Computed values

system of two uncharged Ge atoms in free space, lowest electronic state found, spin-unrestricted by scalar-relativistic r²SCAN => ⟨S^2⟩ at 2 Å separation 2.01